Calculated properties

r2SCAN, initial state alone gives C4 Sc3 (#128) (element: C) an average carbon 1s XPS binding energy (initial-state estimate) of 283.41 eV and a largest initial-state C 1s core-level shift between any two sites of 3.24 eV.